{"compound": "PdCoAs", "space_group": "F4̄3m", "method": "r²SCAN", "remark": "doubtful: a missing or small moment may come from starting with too little spin, or none; without LO-TO splitting", "highest zone-center phonon frequency [cm-1]": 235}
{"compound": "ordered In₀.₈Ga₀.₂P₀.₈Sb₀.₂", "space_group": "Imm2", "system": "at 4.5 GPa", "method": "HSE06", "remark": "without LO-TO splitting", "highest zone-center phonon frequency [cm-1]": 360}
{"compound": "Mo₄W₅", "space_group": "I4/mmm", "system": "-2% biaxial strain in the (100) plane", "method": "r²SCAN", "remark": "without LO-TO splitting", "highest zone-center phonon frequency [cm-1]": 269}
{"compound": "scheelite-type strontium tungsten oxide", "method": "B3LYP", "computed band gap [eV]": 6.35}
{"compound": "Cs2ZnSnCl6", "space_group": "Fm-3m", "method": "vdW-DF-cx", "remark": "doubtful: it includes the strain energy of another functional's geometry", "formation energy [eV/atom]": -1.80}
{"compound": "ordered Sr₀.₅Ca₀.₅O", "space_group": "P4/mmm", "method": "GW (G0W0 from r2SCAN)", "computed band gap [eV]": 5.52}
{"compound": "thortveitite-type scandium digermanate", "method": "HSE06", "mean distance from Ge to its 4 nearest neighbours [Å]": 1.745}
{"compound": "Ca₃SbBrCl₂", "space_group": "P4/mmm", "method": "MGGAC", "mean electron effective mass [m_e]": 0.44}